First-principles data

tetragonal Cd4MgS3Te2 in #119; WC (remark: doubtful: it includes the strain energy of another functional's geometry); energy of formation: -0.59 eV per atom
tetragonal Bi4GeHg2Sn in #82; r²SCAN; energy of formation: 0.16 eV per atom